Computed values

1. W2V2STe7 (space group P3m1): LAK net spin moment 0.16 μ_B/atom